We ran transition-state theory on ωB97M-V//r2SCAN+rVV10 on MoO2Cl2 adsorbed on a full inhibitor layer of (dimethylamino)trimethylsilane (bound by SiMe3(NMe2) + F* → C2H6N* + SiC3H9F; 2.5 per nm²) on amorphous HfO2 with 6.7 F per nm² (1.19 nm² cell, gas at 10 Pa) (remark: not checked against measurements; one patch of a glass that a learned potential made; the slab has a lower form; with estimated vibrations) and found that its log10 of the fractional coverage of physisorbed or chemisorbed intact molecules in equilibrium with the gas at 400 °C, not counting reactions is -4.8.
We ran ωB97M-V//r2SCAN+rVV10 on the reaction O-H* + Cu(dmap)2 → O-Cu(dmap)* + Hdmap (Cu(dmap)2 = bis(1-dimethylamino-2-propoxo)copper) at a full inhibitor layer of (dimethylamino)trimethylsilane (bound by SiMe3(NMe2) + H* → SiC3H9* + C2H7N; 0.7 per nm²) on methylated a-SiO<sub>2</sub> (SiOCH model) with 2.8 Si-CH<sub>3</sub> and 1.4 OH per nm² (1.45 nm² supercell) (remark: not checked against measurements; one patch of a glass that a learned potential made; the slab may have a lower form) and found that its apparent barrier (transition state vs. separated reactants) is -0.45 eV, its barrier height measured from the adsorbed state is 0.55 eV, its change in transition-state energy due to the inhibitor (inhibited − uninhibited, most favorable site on each) is 0.69 eV, its adsorbed-product state energy with respect to the isolated reactants is -0.79 eV and its reaction energy to the fully separated products, referenced to the separated reactants is 0.54 eV.
We ran transition-state theory on r2SCAN+rVV10 on the reaction Ru(EtCp)2 → C14H17Ru* + H* (by C-H scission, on the surface's metal atoms; Ru(EtCp)2 = bis(ethylcyclopentadienyl)ruthenium) at a full inhibitor layer of CF3C2H4SH (bound by CF3C2H4SH → C3H4SF3* + ½ H2; 5.6 per nm²) on clean TiN(100) surface (1.78 nm² periodic slab, gas held at 10 Pa) (remark: not checked against measurements; from a constrained structure, not a true saddle; with estimated vibrations) and found that its Arrhenius activation energy for reaction from the adsorbed state (250 °C) is 6.36 eV, its log10 of the first-order pre-exponential factor for reaction of the adsorbed species in s⁻¹ at 250 °C is 13.5, its log10 of the rate constant from the adsorbed state in s⁻¹ at 250 °C is -47.7 and its log10 of the fraction of impinging molecules that react at 250 °C is -60.4.